First-principles data

reaction Ru(CH3)Cp(CO)2* → Ru(CH3)Cp(CO)* + CO* on Ru(0001) precovered with 6.3 CH3 per nm², 1.59 nm² surface supercell | rev-vdW-DF2 (remark: the layer rearranges into a higher form than its reference, and a lower one may exist; the search may have missed a lower arrangement of the layer) | Ru-C distance in the transition state (breaking bond) 2.67 Å | magnitude of the transition state's imaginary frequency (rigid slab) 135 cm-1 | net Bader charge on the adsorbate in the transition state -0.75 e | zero-point correction to the forward barrier 0.00 eV